| compound | symmetry | system | functional | remark | defect formation energy [eV] |
|---|---|---|---|---|---|
| Ge3Si3N8 | Imm2, No. 44 | neutral nitrogen-site vacancy (V(N)) (site 4 of 4), pure-element reservoirs, 28-atom supercell | vdW-DF-C09 | doubtful: it includes the strain energy of another functional's geometry | 4.7 |
| La2GaAl2As | Imm2 | neutral As-on-Ga antisite, 30-atom cell, from the pure elements | PBE | doubtful: it includes the strain energy of another functional's geometry | -0.1 |
| NbZrCN | P4/mmm | neutral N vacancy, 32-atom cell, from the pure elements | PBEsol | - | 3.1 |
| PtNiSi (platinum nickel silicide) | I-4m2, No. 119 | neutral nickel on the silicon site (Ni(Si)), pure-element reservoirs, 24-atom supercell | PET-OMat-S (machine-learned potential) | - | 2.2 |
| LiBSiO4 | I-4, No. 82 | neutral silicon-site vacancy (V(Si)), pure-element reservoirs, 35-atom supercell | PBEsol | - | 15.0 |
| B2 MgAu | Pm-3m, No. 221 | neutral gold-site vacancy (V(Au)), supercell of 32 atoms, under magnesium-rich conditions | PBE | - | -0.1 |
| Hf4N3 | I4/mmm | neutral N vacancy (site 2 of 2), 35-atom cell, Hf-rich | r²SCAN+D3(BJ)-ATM+SOC | doubtful: it includes the strain energy of another functional's geometry | 0.1 |
| SnSi2O6 | C2, No. 5 | neutral tin-site vacancy (V(Sn)), pure-element reservoirs, 36-atom supercell | MACE-MPA-0 (machine-learned potential) | - | 11.5 |
| cubic perovskite BaMoO3 | Pm-3m, No. 221 | neutral oxygen-site vacancy (V(O)), pure-element reservoirs, 40-atom supercell | PBEsol | doubtful: the cell's symmetry or starting geometry may have kept it from a lower structure | 5.9 |
| alpha-ThSi2-type LaSi2 | - | neutral lanthanum-site vacancy (V(La)), supercell of 30 atoms, under lanthanum-rich conditions | r2SCAN | - | 3.8 |
| Fe4O3F5 | Amm2, No. 38 | neutral oxygen-site vacancy (V(O)) (site 3 of 3), pure-element reservoirs, 24-atom supercell | PBE | doubtful | 2.9 |
| GaTe (gallium telluride) | - | neutral gallium-site vacancy (V(Ga)) in a sheet, biaxially strained in plane by +2.4%, supercell of 36 atoms, tellurium-rich | MACE-MPA-0 (machine-learned potential) | - | 1.2 |